Computed values

6.25 cat.% La + 3.12 cat.% Ce co-doped tetragonal ZrO$_2$ (P42/nmc) with compensating O vacancies on 1.56% of O sites, stress-free, one quasi-random Zr29La2CeO63 cell / HSE06 (remark: not checked against measurements; the tetragonal cell is distorted, and is tetragonal only on average) / smallest of the three pseudocubic lattice parameters 5.135 Å / median of the three pseudocubic lattice parameters 5.141 Å / length of the longest pseudocubic cell edge 5.218 Å